Calculated properties

compound & symmetry & system & theory & remark & result \\
\hline
AlB$_3$PSb$_3$ & R3m & - & HSE06 & - & formation energy per atom 0.3 eV/atom \\
Ag2ZnPbS4 & I-4 & - & r2SCAN & without LO-TO splitting & maximum zone-center phonon frequency (no LO-TO splitting) 296 cm-1 \\
CoIr$_5$ & P4/mmm & - & PBEsol+DMFT & - & largest paramagnetic-state d-shell local moment at long times 0.687 μ_B; largest unscreened (instantaneous) d-shell local moment 1.631 μ_B; quasi-particle mass in units of the bare band mass 1.427 \\
CsInO$_2$ & R$\bar{3}$m & - & r²SCAN+D4 & - & formation energy per atom -1.7 eV/atom \\
GeSi7 & I-42m & +2% biaxial strain in the (001) plane & PBEsol & - & E$_{strain}$ 8.026 meV atom⁻¹; average in-plane normal stress (+ tensile, − compressive) 3.092 GPa \\
CaCl$_6$GeNa$_2$ & R3 & - & HSE06 & - & calculated smallest valence-to-conduction band gap at the same k-point 5.069 eV \\
Cr$_4$HfNb & F$\bar{4}$3m & -1.5% (110) biaxial strain & r2SCAN & - & calculated density 9.508 g cm⁻³; average nearest-neighbor distance 2.574 Å; minimum first-shell distance around Hf 2.853 Å; longest Hf–X distance (X = first-shell neighbor) 3.034 Å; relative change in the (110) interplanar spacing 1.490 % \\
aluminium arsenate & Cmmm & - & TASK & - & average electron effective mass 0.36 m₀ \\
Li$_5$PS & P4/mmm & uniaxial [001] strain of +1.6%, laterally clamped & vdW-DF-cx & - & calculated smallest valence-to-conduction band gap at the same k-point 2.101 eV \\
Cu$_2$MgSeSiTe$_3$ & Cm & - & mBJ & - & calculated electronic band gap 1.1 eV \\
AgAu$_2$Cu$_2$ & C2/c & +1.5% (001) biaxial strain, out-of-plane dimension fixed & r2SCAN & without LO-TO splitting & maximum zone-center phonon frequency (no LO-TO splitting) 193 cm-1 \\
Al$_2$Au$_2$CuTi$_2$Zn & P$\bar{4}$m2 & at the lattice parameters of Sc$_2$Au$_2$CuZnAl$_2$ & WC & - & N(E) within ~0.2 eV of E$_F$ 0.694 states/eV per atom \\